DFT results

The band of the bend of OH bonded to Hf and Si (mixed with the Si-O stretch of OH bonded to Si; bend of OH bonded to Si; the higher in wavenumber of 2 such; 2 modes per cell) at the reacting site before the step Hf-O-H* + ZrCl4 → Hf-O-ZrCl3* + HCl (earlier: HfCl4 binds at O-H and loses Cl as HCl, then H2O replaces the grafted group's Cl with OH, releasing HCl (three times)) on α-cristobalite SiO2(101) slab bearing 4.9 single silanols (≡Si-OH) per square nanometer of surface (1.6 nm² surface cell) was studied in r²SCAN+rVV10 (remark: such values missed their lab check in r2SCAN+rVV10), where its harmonic frequency ω of the band's lowest-frequency mode equals 998 1/cm, its harmonic vibrational frequency of the band's highest mode equals 1016 1/cm, its harmonic vibrational wavenumber for light polarised along the surface normal equals 998 1/cm and its harmonic wavenumber for an electric field parallel to the surface equals 1005 1/cm.